First-principles data

[LAK on r²SCAN geometries] amorphous InGaZnO₄ generated with a cooling rate of 3 K/ps, O atom (neighbours Ga at 1.83 Å (which has 4 O), Ga at 1.87 Å (3 O), In at 2.19 Å (5 O); 3.03 Å from the defect) at an O vacancy (charge +1; the missing O was bonded to 1 In, 1 Ga and 1 Zn; nearest metals Ga at 1.9 Å, In at 2.1 Å, Zn at 2.2 Å, Ga at 3.6 Å and Ga at 3.7 Å) (remark: not checked against measurements; a learned potential made the glass; this form is never the stable one in HSE06): isotropic hyperfine interaction constant of the ¹⁷O nucleus = -58.1 MHz, ¹⁷O hyperfine principal value (smallest in magnitude) = -48.1 MHz, principal value of A(¹⁷O) with the second-largest magnitude = -48.6 MHz, principal ¹⁷O HFCC (largest in magnitude) = -77.7 MHz
[rev-vdW-DF2] adsorbed Rh(CH₂CHCH₂)₃ on Rh(111) with preadsorbed CH₂CHCH₂ at 3.2 per nm², 1.57 nm² cell (remark: this method missed its lab check on clean surfaces): adsorbate binding energy (negative = attractive) = -0.44 eV
[HSE] an O vacancy near the interface of amorphous Al2O3 on amorphous InGaZnO4, 2.0 Å into the amorphous Al2O3 from interface 2, at a site bonded to 2 Al (remark: one site in one model; one charge is only metastable; not converged with the cell's size; a lower structure may be missing; this method missed its lab check; includes rebonding): optical (vertical) transition level ε_opt(+1→+2) with respect to the valence band maximum of amorphous InGaZnO₄ = 0.90 eV, reorganization energy in the final charge state, q = +1 → +2 = 3.93 eV, 1D configuration coordinate offset ΔQ, charge states +2/+1 = 16.9 amu^½ Å
[LAK on r²SCAN geometries] amorphous In-Ga-Zn oxide (In:Ga:Zn = 3:1:1), In atom (bonded to 6 O; 3.67 Å from the defect) at an O vacancy holding one H (charge -1; as H on metal; the missing O was bonded to 3 In and 1 Ga; nearest metals Ga at 1.7 Å, In at 2.4 Å, In at 2.6 Å, In at 2.9 Å and In at 3.4 Å) (remark: such values missed their lab check, which had only other elements; a learned potential made the glass; it may ionize in a larger cell; metals trap two of the electrons, and in HSE06 such forms are almost never as stable as charge +1; includes a lasting rearrangement of the glass): ¹¹⁵In nuclear quadrupole coupling constant (C_Q) = 154 MHz
[scalar-relativistic r²SCAN] pair of neutral Li and Ir atoms in vacuum, lowest electronic state found, spin-unrestricted: net number of unpaired electrons at 0.9 Å = 0.00, net number of unpaired electrons at 1 Å = 0.00, net number of unpaired electrons at 1.1 Å = 0.00, net number of unpaired electrons at 1.2 Å = 0.00, net number of unpaired electrons at 1.3 Å = 2, net number of unpaired electrons at 1.4 Å = 2
[HSE] t-zirconium oxide, As substituting for O (remark: the host's gap may be too narrow; not checked against measurements): (5+/+) defect level above the top of the valence band = 3.34 eV, (5+/+) defect level below the bottom of the conduction band = 2.40 eV, (+/−) defect level above the top of the valence band = 3.72 eV, (+/−) defect level below the bottom of the conduction band = 2.02 eV
[HSE06 ΔSCF on r²SCAN+rVV10 geometries] pristine AlN(101̄0), N atom (bonded to 2 C and Si, and to Al of the surface; one of 2 alike) of intact adsorbed SiH(NMe2)3, coverage 1.08 per nm² (remark: its lab check passed, but had no case like this; at best metastable, as a reacted form is lower): N 1s XPS binding energy referred to the vacuum level of the surface before adsorption and calibrated to a single measured peak = 405.52 eV, nitrogen 1s core-electron binding energy shift (ΔCEBE) from the same level in the substrate = 4.40 eV
[rev-vdW-DF2] H/Si(001)-(2×1) (fully covered apart from the reacting sites), band of the Ge-Si stretch of SiH2 bonded to Cl and Ge (one mode per cell) at the reacting site after the step SiH2Cl2(g) → SiH2Cl* + Cl* (at neighbouring atoms of two dimers in one row (bare Ge and bare Ge)), 2.4 nm² cell (remark: the product may have lower forms): harm. freq. = 330 cm⁻¹
[r²SCAN+rVV10] one Ar atom on free-standing pristine monolayer 1H-MoSe2, at the transition state for passing through: guest–midplane distance = 0.00 Å, Ar Bader charge = -0.19 e, nearest-neighbor distance from guest Ar to sheet Mo = 2.29 Å, aperture widening (avg. in-plane shift of nearest atoms away from guest) = 0.38 Å, maximum atomic displacement Δr_max within the membrane = 0.38 Å, deformation energy E_def of the sheet = 4.07 eV
[LAK + Landauer transport] bcc Mo(110) / Pmmn Cu3Al(100) junction, listed from the bottom up, matched at 10:3 surface cells, strained by up to 1.1%, each crystal's close-packed rows turned from the last one's by 5° (remark: the same calculation in r2SCAN missed its lab check on sharp joins of pure metals; an idealized interface): resistance-area product = 1.68 fΩ m², average probability that an electron coming from the lower Mo is reflected = 65.8 %, mean R for electrons entering the interface from the upper Cu₃Al = 63.6 %, Landauer conductance per unit cross-sectional area = 0.3861 ×10¹⁵ S/m²
[r²SCAN ΔSCF on r²SCAN+rVV10 geometries] (2×2)-O_hcp/Ru(0001) at θ_O = 0.25, surface Ru atom (bonded to H, O and 9 Ru; 1.1 Å below the adsorbate-free surface's top heavy atom; one of 2 alike) beside reacted SiH2Cl2 (split into ClHSi (on O and Ru), H (on Ru) and Cl (on Ru)), coverage 0.99 per nm² (remark: its lab check passed, but had no case like this; other products may be lower): E_B(Ru 3d5/2) (E_F = 0, calibrated to one experimental line) = 280.01 eV, ruthenium 3d5/2 core-electron binding energy shift (ΔCEBE) from the same level in the substrate = 0.01 eV, initial-state contribution to the Ru 3d5/2 core-level shift relative to the substrate peak = 0.10 eV, Ru 3d5/2 core-level shift from the substrate line (final-state part only) = -0.09 eV
[transition-state theory on rev-vdW-DF2//r²SCAN+rVV10] OH-terminated amorphous Al₂O₃ (7.2 OH nm⁻²), reaction O-H* + SiMe2(C2H4CF3)(NMe2) → O-SiMe2(C2H4CF3)* + HNMe2 (SiMe2(C2H4CF3)(NMe2) = (dimethylamino)dimethyl(3,3,3-trifluoropropyl)silane), 1.11 nm² cell, gas at 10 Pa (remark: this method missed its lab check on sticking probabilities; a higher saddle may lie on the way; one patch of a glass that a learned potential made; the saddle covers only part of the step; the slab has a lower form): Arrhenius activation energy for reaction from the adsorbed state (250 °C) = 0.77 eV, decadic logarithm of the rate coefficient in s⁻¹ for reaction out of the adsorbed state at 250 °C = 4.0, log10 k_r (reverse reaction, k_r in s⁻¹) at 250 °C = 12.6, log10 of the probability of reaction per gas-surface collision at 250 °C = -6.7
[r²SCAN + Landauer transport] the Σ77 (645)[11-2] symmetric tilt grain boundary in fcc Al (remark: this method missed its lab check): resistance-area product = 0.349 fΩ m², average probability of electron reflection = 32.8 %, Landauer conductance per unit cross-sectional area = 0.9385 ×10¹⁵ S/m²
[scalar-relativistic LDA] pair of neutral Ne and Pd atoms in vacuum, lowest electronic state found, relative to the separate atoms (remark: not checked against measurements): interaction energy ΔE_int at 1.1 Å = 43.76 eV, interaction energy ΔE_int at 1.2 Å = 27.02 eV, interaction energy ΔE_int at 1.3 Å = 16.52 eV, interaction energy ΔE_int at 1.4 Å = 9.993 eV, interaction energy ΔE_int at 1.5 Å = 5.978 eV, interaction energy ΔE_int at 1.6 Å = 3.528 eV
[HSE06 on r²SCAN geometries] amorphous indium-zinc oxide (1:2 In:Zn), O atom (bonded to 2 In and 3 Zn; 3.88 Å from the defect) at interstitial H (charge -1; as a hydroxyl; nearest metals In at 2.6 Å, Zn at 2.7 Å, In at 2.8 Å, Zn at 2.8 Å and Zn at 2.9 Å) (remark: such values missed their lab check; a learned potential made the glass; metals trap two of the electrons, and in HSE06 such forms are almost never as stable as charge +1; includes a lasting rearrangement of the glass): ¹⁷O quadrupole coupling constant (C_Q) = -3.35 MHz
[r²SCAN] Mo atom dissolved interstitially in amorphous Nb₂O₅, charge +3, Fermi level at mid-gap, mean over cells' lowest sites (remark: not checked against measurements; a learned potential made the glass): dissolution energy relative to bulk Mo = -2.65 eV, solution energy (atomic Mo reference) = -8.27 eV
[ωB97M-V//ωB97X-D3(BJ)] gaseous WH2⁺, sextet, rearranged, cation of: tungsten dihydride: electronic spin-state splitting E_quartet − E_sextet = 0.19 eV
[scalar-relativistic Hartree-Fock] pair of neutral Be and Hf atoms in vacuum, lowest electronic state found, relative to the separate atoms (remark: not checked against measurements; lacks spin-orbit coupling, which matters here): interaction energy ΔE_int at 1.3 Å = 12.16 eV, interaction energy ΔE_int at 1.4 Å = 8.933 eV, interaction energy ΔE_int at 1.5 Å = 6.812 eV, interaction energy ΔE_int at 1.6 Å = 5.056 eV, interaction energy ΔE_int at 1.8 Å = 2.338 eV, interaction energy ΔE_int at 2 Å = 0.804 eV
[B2GP-PLYP-D3(BJ)//ωB97X-D3(BJ)] Rh–H bond cleavage on electron attachment to gas-phase RhH giving H⁻ and neutral Rh (remark: not checked against measurements; a ground state's spin is unsure; an atom's spin-orbit lowering may be too small): thermochemical threshold at 0 K = 2.25 eV
[r²SCAN with HSE06 band edges + a hydrogenic model with r²SCAN's band mass] C40 molybdenum disilicide, Cu interstitial, in the growth that favours it most, with chemical potentials relative to the elements of 0 eV for Cu (remark: an unsure finite-size correction; a lower state may be missing; not checked against measurements): formation energy (charge 0, Fermi level at VBM) = 4.11 eV
[HSE06 on r²SCAN geometries] a-InGaZnO (In:Ga:Zn = 4:2:3), In atom (neighbours O at 2.05, 2.07, 2.13 and 2.14 Å; H at 2.00 Å; nearest metal In at 3.30 Å; 2.0 Å from the defect) at interstitial H (charge -1; as H on metal; nearest metals In at 2.0 Å, In at 2.0 Å, In at 2.3 Å, Zn at 3.0 Å and Zn at 3.0 Å) (remark: such values missed their lab check, which had only other elements; a learned potential made the glass; usually not the lowest form at this charge; includes a lasting rearrangement of the glass): ¹¹⁵In nuclear quadrupole coupling constant (C_Q) = -235 MHz, quadrupolar asymmetry parameter η_Q = 0.37
[HSE06 on r²SCAN+rVV10 geometries] polar o-phase (Pca21) HfO₂ containing uncompensated O vacancies at a site concentration of 1.56%, (001) film at -2% biaxial strain, Hf32O63 cell, uniform polarization reversal with the polar and spacer layers swapping roles (remark: not checked against measurements): barrier height for polarization switching = 78.3 meV per formula unit
[r²SCAN] copper [Fm3̄m, no. 225], in compression along [111], other stresses relaxed (remark: past the first instability in r2SCAN): strain energy at 14% compressive strain = 174.1 meV per atom, strain energy at 16% compressive strain = 223.3 meV per atom, strain energy at 18% compressive strain = 274.4 meV per atom, strain energy at 20% compressive strain = 325.0 meV per atom
[RPBE//rev-vdW-DF2] reaction Mo((CH3)3CN)2Cl2* + B* → Mo((CH3)3CN)2Cl* + BCl* on Mo(110) (remark: this method puts whole depositions too far uphill): Δ_rE for separately adsorbed species = 0.32 eV